1. Si–N bond scission by N(CH3)4⁺/OH⁻ in water for the Si(NH2)(OH)2-NHSiH3 cluster model of silicon nitride, 3 further explicit waters, etchant at 1 mol/L, its parts already together, associative path: ωB97M-V/SMD//B3LYP-D4 (remark: this method missed its lab check) relative Gibbs energy of the post-reaction complex (25 °C, separated reactants as zero) -37.2 kJ/mol
2. splitting of the Si–N linkage of Si(NH2)2(OH)-NH2 (a molecular model of silicon nitride) by a pair of HF molecules in aqueous media, 3 further explicit waters, etchant at 1 mol/L, its parts already together, associative path: PBE0-D3(BJ)/SMD//B3LYP-D4 (remark: this method missed its lab check) relative Gibbs energy of the post-reaction complex (25 °C, separated reactants as zero) -117.6 kJ/mol
3. rupture of the Si–N linkage of Si(NHSiH3)3–NH2 (a molecular model of silicon nitride) by H3PO4 and H3O⁺ acting together in water, 3 further explicit waters, etchant at 1 mol/L, its parts already together, associative path: LC-ωPBE-D3(BJ)/SMD//B3LYP-D4 (remark: this method missed its lab check) relative Gibbs energy of the post-reaction complex (25 °C, separated reactants as zero) -90.7 kJ/mol
4. Si nitride Si-N scission by H3PO4 (SiF3-N(SiH3)2 cluster, aqueous phase), 1 further explicit water, etchant at 1 mol/L, associative path: PBE0-D3(BJ)/SMD//B3LYP-D4 (remark: this method missed its lab check) relative Gibbs energy of the post-reaction complex (25 °C, separated reactants as zero) -18.6 kJ/mol
5. Ga–O bond cleavage in Ga(OH)F(H2O)-OGa(OH)2(H2O) (a cluster model of Ga2O3) by H2O2 in aqueous solution with the reagent's O–O bond left intact, 3 further explicit waters, etchant at 1 mol/L, a path on which the metal first binds the new group: PBE0-D3(BJ)/SMD//B3LYP-D4 (remark: this method missed its lab check; includes the metal's uptake of water; the metal may hold too few waters; forms with a further bridge, which can be much lower, were left out) relative Gibbs energy of the post-reaction complex (25 °C, separated reactants as zero) 7.8 kJ/mol
6. cleavage of the Ta–O bond by aqueous Cl⁻ in the TaO(OH)2-OTaO(OH)2 cluster model of Ta2O5, 3 further explicit waters, etchant at 1 mol/L, a path on which the metal first binds the new group: PBE0-D3(BJ)/SMD//B3LYP-D4 (remark: this method missed its lab check; includes the metal's uptake of water; the metal may hold too few waters; forms with a further bridge, which can be much lower, were left out) relative Gibbs energy of the post-reaction complex (25 °C, separated reactants as zero) -24.4 kJ/mol
7. cleavage of the Si–O bond by aqueous F⁻ in the SiF3-OSi(OH)3 cluster model of SiO2, 2 further explicit waters, etchant at 1 mol/L, associative path: ωB97M-V/SMD//B3LYP-D4 (remark: this method missed its lab check) relative Gibbs energy of the post-reaction complex (25 °C, separated reactants as zero) -48.5 kJ/mol
8. the aqueous cleavage of the Si-N bond of Si(NH2)3-NH2 (a cluster model of silicon nitride) by F⁻, 1 further explicit water, etchant at 1 mol/L, associative path: ωB97M-V/C-PCM//B3LYP-D4 (remark: this method missed its lab check; with so few waters the separated reactants lie too high, so the etchant seems too reactive) relative Gibbs energy of the post-reaction complex (25 °C, separated reactants as zero) -20.4 kJ/mol
9. OH⁻-induced splitting of In(OH)2(H2O)-NH2 (InN model cluster) at its In–N bond under aqueous conditions, 3 further explicit waters, etchant at 1 mol/L, hydrolysis: LC-ωPBE-D3(BJ)/SMD//B3LYP-D4 (remark: this method missed its lab check; includes the metal's uptake of water; the metal may hold too few waters) relative Gibbs energy of the post-reaction complex (25 °C, separated reactants as zero) 11.4 kJ/mol
10. cleavage of the Si–Ge bond by aqueous F⁻ in the Si(OH)2F-GeH3 cluster model of SiGe, 3 further explicit waters, etchant at 1 mol/L, associative path: ωB97M-V/C-PCM//B3LYP-D4 (remark: this method missed its lab check) relative Gibbs energy of the post-reaction complex (25 °C, separated reactants as zero) -100.3 kJ/mol
11. HF2⁻-induced splitting of Sn(OH)F2-OSn(OH)3 (SnO2 model cluster) at its Sn–O bond under aqueous conditions, 3 further explicit waters, etchant at 1 mol/L, a path on which the metal first binds the new group: ωB97M-V/SMD//B3LYP-D4 (remark: this method missed its lab check; includes the metal's uptake of water; the metal may hold too few waters; forms with a further bridge, which can be much lower, were left out) relative Gibbs energy of the post-reaction complex (25 °C, separated reactants as zero) -183.4 kJ/mol
12. the aqueous cleavage of the Si-O bond of SiF2-O in the ring SiF2O(SiH2O)3 (a cluster model of SiO2) by HF, 3 further explicit waters, etchant at 1 mol/L, associative path: ωB97M-V/C-PCM//B3LYP-D4 (remark: this method missed its lab check) relative Gibbs energy of the post-reaction complex (25 °C, separated reactants as zero) 31.7 kJ/mol